DFT results

1. iridium (Fm-3m), cleavage along a (111) plane doped with Sc at Ir sites, scandium sheet concentration 3.91/nm², equivalent to 1 in every 4 primitive planar cells, neutral supercell, split at an interlayer distance of 2.22 Å: PBEsol on rescaled r2SCAN geometries (remark: not checked against measurements) W_sep(with Sc) − W_sep(pure) per Sc atom for rigid cleavage 0.02 eV, rigid-block cohesive strength estimated at the separation of maximum traction in r2SCAN 42.1 GPa, relative change in peak traction compared with the pure crystal, estimated at the r2SCAN peak opening -5.9 %